Formula & System & Theory & Remark & CBM at Γ vs. vacuum (top surface) [eV] & Layer 1 contribution to the CBM (layers counted from the bottom) [%] & Layer 2 contribution to the CBM (layers counted from the bottom) [%] & Layer 3 contribution to the CBM (layers counted from the bottom) [%] & Layer 4 contribution to the CBM (layers counted from the bottom) [%] & Layer 5 contribution to the CBM (layers counted from the bottom) [%] \\
\hline
5-layer stack of InSe in AbbA BccB AbbA BccB CaaC stacking & sites lettered from the bottom, anions in capitals & rev-vdW-DF2 with spin-orbit coupling & not checked against measurements & -5.062 & 18 & 22 & 22 & 21 & 19 \\